According to r2SCAN+rVV10, the Tc(0001)/YFeO3(110) interface (remark: this method failed a lab check: work of separation) has a work of separation of 1.64 J/m². According to r2SCAN+rVV10, the Pt(100)/PdS2(001) interface (remark: this method failed a lab check: work of separation) has a work of separation of 1.93 J/m².